Compound, Space group, Case, Theory, Electron affinity (EA) [eV]
Cd2HgS2Te, I-4m2, "(100) slab, t_film = 4.3 Å", DFT (LDA), 4.26